| formula | space group | system | experiment | functional | result |
|---|---|---|---|---|---|
| β-Ga2O3 (100) surface | C2/m | 6.0 Å thin film | bulk Ga2O3 (β, C2/m): optical gap 4.7 eV (single crystal, (100) face, UV transmission) | HSE06@PBE | calculated band gap 3.99 eV |
| SnSSe | P21/m | sheet, N = 2 layers | - | r2SCAN+rVV10 | calculated smallest valence-to-conduction band gap at the same k-point 1.343 eV |
| Na3Li3CdBr8 | C2/m | - | - | r2SCAN+D3(BJ) | calculated band gap 4.01 eV |
| La4Sn2Pb | I-42d | - | - | PBEsol | calculated band gap 0.00 eV |